Simulation summary

CeAu2Mg (Fm-3m) by TASK (remark: doubtful) -> average v_F 3.575 10⁵ m/s
TaTi3C4 (Pm-3m) by r²SCAN -> room-temperature resistivity 14.2 μΩ·cm